DFT results

We ran PET-OMat-S (machine-learned potential) on S_Te (site 3 of 3) in a sheet of Sb₄Se₃Te₃ (1 of 6 replaced) and found that its substitution energy is 0.0 eV.
We ran PET-MAD-S 1.6+D3(BJ) (machine-learned potential) on Ge_As (next to 6 Te) in As₂Te₃ in C2/m (1 of 12 replaced) and found that its substitution energy is -0.1 eV.